With r2SCAN, we obtain for Nb4GaSiC2 (space group P-6m2) a colour CIELAB (L*) of 76, a colour CIELAB (a*) of 3, a colour CIELAB (b*) of 0.00 and a colour CIELAB (C*) of 3. With r2SCAN, we obtain for ScPt2Zn (space group I4/mmm) a colour CIELAB (L*) of 77, a colour CIELAB (a*) of 3, a colour CIELAB (b*) of 2 and a colour CIELAB (C*) of 4. With r2SCAN, we obtain for Co2NiZn (space group P4mm) a colour CIELAB (L*) of 85, a colour CIELAB (a*) of 0.00, a colour CIELAB (b*) of 5 and a colour CIELAB (C*) of 5. With r2SCAN, we obtain for Sr3Mg4Pd4 (space group Immm) a colour CIELAB (L*) of 82, a colour CIELAB (a*) of 2, a colour CIELAB (b*) of 7 and a colour CIELAB (C*) of 7. With r2SCAN, we obtain for La2Pt4AlGe3 (space group P-4m2) a colour CIELAB (L*) of 71, a colour CIELAB (a*) of 5, a colour CIELAB (b*) of -1 and a colour CIELAB (C*) of 5. Calculations on Ca2Cu2Ga (space group C2/c) with r2SCAN yield a colour CIELAB (L*) of 85, a colour CIELAB (a*) of -1, a colour CIELAB (b*) of 4 and a colour CIELAB (C*) of 4. Calculations on Zr6Sn2C (space group Fm-3m) with r2SCAN yield a colour CIELAB (L*) of 75, a colour CIELAB (a*) of 0.00, a colour CIELAB (b*) of 2 and a colour CIELAB (C*) of 2. With r2SCAN+rVV10, we obtain for YbCd2Sb2 (space group P-3m1) a colour CIELAB (L*) of 72, a colour CIELAB (a*) of -3, a colour CIELAB (b*) of -6 and a colour CIELAB (C*) of 6.